r²SCAN molecular dynamics predicts that one impact of a neutral 25 eV Ar atom on (001)-oriented hydroxylated monoclinic HfO2 with 7.6 bridging OH per nm² (incident along the normal, aimed at a point 0.1 Å from the highest Hf atom, on a line that passes 1.83 Å from O at the top and 1.78 Å from O 0.3 Å below the top, slab at 0 K) (remark: one trajectory, not a mean) has a maximum depth d_max of Ar below the topmost host atom (negative above it) of -0.31 Å, a distance of closest approach between the projectile and any H atom of 2.36 Å, a distance of closest approach between the projectile and any Hf atom of 1.60 Å, a distance of closest approach between the projectile and any O atom of 2.08 Å, a maximum E_recoil over all O atoms of the slab of 1.10 eV and a maximum E_recoil over all Hf atoms of the slab of 8.78 eV.